First-principles data

V2OF5 in No. 5, biaxially strained by -2.4% in the (001) plane by PBEsol -> D(E) averaged from about 0.2 eV below to about 0.2 eV above EF 0.545 states/eV per atom, degree of spin polarisation around EF 100 %, ΔE vs. the undeformed cell 1.717 meV/atom, average in-plane stress (tensile positive) -0.836 GPa